DFT results

formula  space group  theory  shortest distance between two atoms other than H [Å]
ordered Si0.5Sn0.5  Cm, monoclinic  DFT-PBEsol  2.346
ordered Ge0.8Si0.2  C2/m, monoclinic  DFT-PBE  2.431
Ge3Sn  C2/m  DFT-PBEsol  2.439